Calculated properties

compound; space group; case; functional; remark; result
Mo(110) surface with a 1/2 ML (2×1) oxygen overlayer in threefold sites; -; "surface Mo atom (bonded to O and 10 Mo, and to O and C of the adsorbate; 1.1 Å below the adsorbate-free surface's top heavy atom) beside intact adsorbed W(CO)6, at a coverage of 0.89/nm²"; PBEsol ΔSCF on r²SCAN+rVV10 geometries; "its lab check passed, but had no case like this; at best metastable, as a reacted form is lower"; "Fermi-referenced Mo 3d5/2 XPS binding energy calibrated to a single measured peak 228.23 eV; ΔEB(Mo 3d5/2) relative to the substrate line 0.34 eV"
the gas-phase dissociative ionization e⁻ + S(O)H → SH⁺ + O + 2 e⁻; -; -; CCSD(T)//ωB97X-D3(BJ); not checked against measurements; thermochemical reaction threshold ΔE(0 K) 14.45 eV
gaseous TiCl3; -; name: titanium trichloride; ωB97M-V without VV10//ωB97X-D3(BJ); -; dipole moment μ 0.00 D
zinc-blende indium(III) arsenide; F-43m; substitutional Ca on the In site (Ca_{In}), q = -1, defect density 1×10²⁰ cm⁻³, without phonon-carrier scattering; PBEsol (partly with r²SCAN force constants) + T-matrix and Boltzmann transport; "the same calculation in r2SCAN missed its lab check on dopants that give free carriers; the defect's scattering is probably a little low; the host's gap nearly or wholly closes in this functional"; "average inverse relaxation time for phonon-defect scattering at 0.5 THz (force-constant change ΔK only) 0.78 ns⁻¹; average inverse relaxation time for phonon-defect scattering at 1 THz (force-constant change ΔK only) 160 ns⁻¹; average inverse relaxation time for phonon-defect scattering at 1.5 THz (force-constant change ΔK only) 53 ns⁻¹; average inverse relaxation time for phonon-defect scattering at 2 THz (force-constant change ΔK only) 45 ns⁻¹"
gaseous toluene; -; -; binary-encounter-Bethe (BEB) theory on Hartree-Fock orbitals with an ωB97M-V threshold; not checked against measurements; electron energy at the ionization cross section maximum 74 eV
pair of neutral Mo and Ba atoms in vacuum; -; b = 0 trajectory on the lowest electronic state found, as a function of relative translational energy; scalar-relativistic CCSD(T); "not checked against measurements; less sure, as one determinant describes the pair poorly"; "distance of closest approach r0 at E = 1 eV 2.199 Å; distance of closest approach r0 at E = 3 eV 1.979 Å"
corundum (aluminium oxide); -; C-vacancy pair (C_{Al}–V_{O}), charge 0, spin 1/2, about C1 symmetry, nucleus: O with 1 C at 1.47 Å and 3 Al at 1.94 to 2.13 Å, 1.47 Å from the atom with the most spin; HSE06; this charge is never the stable one; "¹⁷O Fermi contact term -9.46 MHz; ¹⁷O anisotropic HFCC A_aniso (A∥ = A_iso + 2A_aniso) -8.10 MHz; ¹⁷O CQ -8.73 MHz; quadrupolar asymmetry parameter ηQ 0.24; N↑ − N↓ in the atom's Voronoi cell 0.042 electrons; s-orbital spin population in the atom's PAW sphere 0.001 electrons"
Mo/TaN/Mo via interface, bcc Mo(110) on both sides, with 7 atomic planes of Ta-terminated rock-salt TaN(111); -; bottom-to-top order, 6:5:6 commensurate interface supercell (surface cells per layer), max. strain 0.9%, layer-to-layer twist of close-packed rows 19°, then 19°; r²SCAN; an idealized interface; "interfacial interlayer distance at the lower Mo/TaN interface 2.39 Å; nearest-neighbor Mo-N distance (shortest) across the lower TaN/Mo interface 3.76 Å; nearest-neighbor Mo-Ta distance (shortest) across the lower TaN/Mo interface 2.63 Å"